With r2SCAN+rVV10, we obtain for Pu(SO4)(TeO3) in #14 a DOS effective mass md* of the conduction band of 18 m_e, a conduction band effective density of states Nc at room temperature of 1.9e+21 cm^-3, a separation between the lowest conduction band and the next one of the same spin of 0.00 eV, an energy separation to the opposite-spin conduction band minimum of 0.97 eV, a hole effective mass mp* of 10 m_e and a hole eff. mass (in-plane) of 7.8 m_e.